{"formula": "CrSbSe(001) surface", "sg": "P213", "case": "12.6 Å film", "xc": "HSE06", "calculated band gap [eV]": 0.58}